Computed values

Within r2SCAN+rVV10, bis(cyclopentadienyl)ruthenium adsorbed on a full inhibitor layer of acetylacetone (enol) (bound by Hacac + NH2* → C5H7O2* + NH3; 3.4 per nm²) on amorphous Si₃N₄ with surface densities of 4.3 NH₂ and 4.3 NH per nm² (in-plane cell area 1.16 nm²) (remark: not checked against measurements; one patch of a glass that a learned potential made; the slab has a lower form) is found to have a non-dissociative adsorption energy (negative if bound) of -0.64 eV.

Within PBE0-D3(BJ), the gas-phase reaction SeCl(OMe) → SeCl + OMe (remark: not checked against measurements) is found to have a bond dissociation enthalpy at 298 K of 215.5 kJ/mol and an entropy of reaction, ΔS_rxn (T = 298 K, P = 1 bar) of 146 J/(mol K).

Within scalar-relativistic r2SCAN, an isolated pair of neutral Sn and Ba atoms (lowest electronic state found, positive if the Ba end is positive) is found to have a dipole moment μ at an interatomic distance of 1.4 Å of 6.46 D, a dipole moment μ at an interatomic distance of 1.5 Å of 6.67 D, a dipole moment μ at an interatomic distance of 1.6 Å of 6.78 D, a dipole moment μ at an interatomic distance of 1.8 Å of 6.93 D, a dipole moment μ at an interatomic distance of 2 Å of 7.17 D and a dipole moment μ at an interatomic distance of 2.2 Å of 7.57 D.

Within LAK on r2SCAN geometries, an O atom (neighbours Ga at 1.84 Å (which has 4 O), Zn at 1.99 Å (4 O), Zn at 2.07 Å (5 O), Zn at 2.31 Å (5 O); 2.62 Å from the defect) at interstitial H (charge 0; as H on metal; nearest metals Zn at 1.7 Å, Ga at 2.1 Å, Ga at 2.6 Å, In at 2.9 Å and In at 3.3 Å) in amorphous phase of InGaZnO₄ (3 K/ps quench) (remark: a learned potential made the glass; the structure isn't a minimum in HSE06; this form is never the stable one in HSE06) is found to have a spin-up minus spin-down s-electron count in the atomic PAW sphere of 0.004 electrons and a p-orbital spin population in the atom's PAW sphere of 0.088 electrons.

tetragonal (P42/nmc) ZrO2 with Zn on 3.12% of the cation sites and compensating vacancies on 1.56% of the O sites (clamped to the polar phase's (111) plane at -2% biaxial strain, in its own lowest orientation, one quasi-random Zr31ZnO63 cell) was studied in HSE06 on r2SCAN+rVV10 geometries (remark: not checked against measurements), where its calculated E_gap (counting any defect levels) equals 5.6 eV.

Within HSE06 on r2SCAN geometries, an O atom (neighbours Ga at 1.83 Å (which has 3 O), In at 2.07 Å (5 O), In at 2.28 Å (6 O); 3.05 Å from the defect) at an O vacancy (charge +1; the missing O was bonded to 1 In and 2 Ga; nearest metals Ga at 1.8 Å, Ga at 1.8 Å, In at 2.5 Å, Ga at 3.0 Å and Zn at 3.2 Å) in amorphous 1:3:2 indium-gallium-zinc oxide (remark: a learned potential made the glass; this form is never the stable one in HSE06) is found to have a spin-up minus spin-down s-electron count in the atomic PAW sphere of 0.004 electrons and a p-orbital spin population in the atom's PAW sphere of 0.070 electrons.

F_O in the Pt(111)–m-HfO₂(010)–Pt(111) capacitor stack (at interface 1, 2.4 Å away from the last atomic plane of the electrode, bonded to 2×Hf and 1×Pt, 9.4×10¹³ cm⁻²) was studied in LAK (remark: one site in one model; run without spin), where its defect-induced gain in Bader electrons of the electrode equals 0.38 and its QTAIM atomic charge of F equals -0.82 e.

A substitutional Al impurity at the Hf site in monoclinic hafnium oxide (charge state -1, free-carrier scattering neglected, defect concentration 1 × 10²⁰ cm⁻³, directionally averaged) was studied in r2SCAN + T-matrix and Boltzmann transport (remark: this method missed its lab check on dopants that give free carriers; the host's anharmonic force constants fit less well than usual), where its phonon thermal conductivity at 300 K with the defect's mass mismatch but unchanged force constants equals 12.2 W m-1 K-1.

CH adlayer/ε-TaN(101̄1) (N-terminated) (slab cell with a surface area of 1.12 nm²) was studied in r2SCAN+rVV10//rev-vdW-DF2 (remark: not checked against measurements; the surface itself rearranges), where its mean reaction energy per adsorbate for forming the adlayer from CH₄(g) and H₂(g), at 11.6 nm⁻² equals 2.00 eV.

Within rev-vdW-DF2, Ti(HCl)(NH2) adsorbed on N/Ti-terminated TiN(100) (remark: some starts fell apart, so it may be short-lived) is found to have a sum of net atomic Bader charges over the adsorbate of 0.10 e, a Δφ on adsorption at 1.07 nm² per adsorbate of 0.06 eV and a harmonic ν_max of the adsorbate of 3433 cm-1.

a perovskite-type SrTiO₃/BaTiO₃ superlattice with (001) interfaces (2 and 2 cation planes in turn, stress-free, space group Cm, pseudocubic axes a ≤ b) was studied in PBEsol on r2SCAN+rVV10 geometries (remark: this method missed its lab check), where its optical relative permittivity parallel to a equals 6.10, its ε∞ along b equals 6.10 and its cc component of the high-frequency dielectric tensor ε∞ equals 5.99.

Within DFT (r2SCAN), (Zn, Mo) co-doped layered hexagonal AlN with 12.5% Zn and 4.17% Mo on the cation sites, layers held flat (unstressed, disorder represented by a single Al₄₀Zn₆Mo₂N₄₈ quasirandom cell) (remark: not checked against measurements) is found to have an a-axis lattice constant of 3.312 Å and a c-axis length of 4.261 Å.

Within optB88-vdW//rev-vdW-DF2, the TiSi(210) surface reaction CH₃CH₂CH₂* → CH₃CH₂CH* + H* (Si-terminated slab, cell edges b < c < a) (remark: the same calculation in rev-vdW-DF2 missed its lab check; the barrier may be too low, as DFT didn't follow the whole path) is found to have an activation energy (Ea) relative to the adsorbed reactant state of 0.72 eV.

Within PBE0-D3(BJ)//ωB97X-D3(BJ), the gas-phase dissociative electron attachment e⁻ + ZnEt(OtBu) → Zn(OtBu)⁻ + C2H5 (remark: not checked against measurements) is found to have a 0 K thermochemical threshold energy of 1.23 eV.

Within r2SCAN + a Boltzmann size-effect model, Cr3Si-type AlMo₃ (monocrystalline with (110) top facet, current flow along [001], zero surface specularity) (remark: not checked against measurements; its bulk resistivity comes from a calculation that missed its lab check) is found to have an electrical resistivity at T = 295 K for a square cross-section interconnect line with 5 nm width of 60.1 uOhm cm, an electrical resistivity at T = 295 K for a square cross-section interconnect line with 10 nm width of 39.5 uOhm cm and an electrical resistivity at T = 295 K for a square cross-section interconnect line with 20 nm width of 29.6 uOhm cm.

Within r2SCAN+rVV10, polar orthorhombic (Pca21) ZrO2 with Ti on 18.8% of the cation sites (stress-free, one quasi-random Zr26Ti6O64 cell) is found to have a mean atomic charge of Ti from Bader analysis of 2.35 e, a mean atomic charge of Zr from Bader analysis of 2.69 e and a mean atomic charge of O from Bader analysis of -1.31 e.